rev-vdW-DF2 on r²SCAN+rVV10 geometries run on glassy GeSe2, one H2O molecule, one amorphous cell, at the diffusion path's bottleneck, nearest atom 2.38 Å from its center in the gas-free matrix, minimum penetrant–matrix distance H–Se 2.55 Å (remark: not checked against measurements; a learned potential made the glass) finished: barrier to permeation (highest point of the easiest path through the glass, relative to the free gas) = 0.06 eV, barrier to diffusion (highest point of the easiest path through the glass, relative to the lowest site) = 0.46 eV
rev-vdW-DF2 on r²SCAN+rVV10 geometries run on amorphous TiSi2O6, one H2O molecule, at one cell's bottleneck, in a ring of 5 Ti, 7 Si and 12 O atoms, centred 1.82 Å from the nearest atom of the undisturbed glass, closest contact H to O 2.02 Å (remark: not checked against measurements; a learned potential made the glass; one of the path's saddles is unconfirmed, so the barrier may be too low; a lower path may be missing) finished: barrier to permeation (highest point of the easiest path through the glass, relative to the free gas) = -0.04 eV, barrier to diffusion (highest point of the easiest path through the glass, relative to the lowest site) = 0.91 eV
r²SCAN on r²SCAN+rVV10 geometries run on glassy GeS2, one CO molecule, one amorphous cell, at the diffusion path's bottleneck, nearest atom 2.52 Å from its center in the gas-free matrix, minimum penetrant–matrix distance C–S 2.91 Å (remark: not checked against measurements; a learned potential made the glass; one of the path's saddles is unconfirmed, so the barrier may be too low) finished: barrier to permeation (highest point of the easiest path through the glass, relative to the free gas) = 0.63 eV, barrier to diffusion (highest point of the easiest path through the glass, relative to the lowest site) = 0.72 eV
PBE0-D3(BJ) on r²SCAN+rVV10 geometries run on glassy LaAlO3, one Ne atom, at one cell's bottleneck, in a ring of 2 Al, 2 La and 4 O atoms, centred 1.35 Å from the nearest atom of the undisturbed glass, closest contact Ne to O 2.32 Å (remark: not checked against measurements; a learned potential made the glass; bonds of the glass change; the top is approximate, as no saddle converged) finished: barrier to permeation (highest point of the easiest path through the glass, relative to the free gas) = 2.09 eV, barrier to diffusion (highest point of the easiest path through the glass, relative to the lowest site) = 1.65 eV
rev-vdW-DF2 on r²SCAN+rVV10 geometries run on amorphous La2Si2O7, one N2 molecule, at one cell's bottleneck, centred 1.9 Å from the nearest atom of the undisturbed glass, closest contact N to O 2.39 Å (remark: not checked against measurements; a learned potential made the glass; bonds of the glass change; what the saddle joins is unconfirmed; a lower path may be missing; the top is approximate, as no saddle converged) finished: barrier to permeation (highest point of the easiest path through the glass, relative to the free gas) = 2.22 eV, barrier to diffusion (highest point of the easiest path through the glass, relative to the lowest site) = 1.90 eV
PBE0-D3(BJ) on r²SCAN+rVV10 geometries run on a-Si:H with 10 at.% H (H12Si108 model), one Kr atom, at one cell's bottleneck, in a ring of 8 Si atoms, centred 1.65 Å from the nearest atom of the undisturbed glass, closest contact Kr to H 2.54 Å (remark: not checked against measurements; a learned potential made the glass; bonds of the glass change; a lower path may be missing) finished: barrier to permeation (highest point of the easiest path through the glass, relative to the free gas) = 5.64 eV, barrier to diffusion (highest point of the easiest path through the glass, relative to the lowest site) = 5.56 eV